Within LDA on r2SCAN+rVV10 geometries, a ferroelectric o-phase (Pca21) HfO2 (001) layer between two grounded O-terminated RuO2 (100) contacts (8 cation planes thick, rutile RuO2 strained to fit the film, abrupt single-domain model, polarization counted from cubic fluorite, polarized from bottom to top, with one O moved from the film's outermost layer into the electrode at the top interface, one per 79 Å², neutral cell) (remark: the same calculation in r2SCAN+rVV10 missed its lab check; an electrode reconstructed; an energy is sensitive to spin) is found to have a film-to-electrode O transfer energy ΔE of 5.40 eV.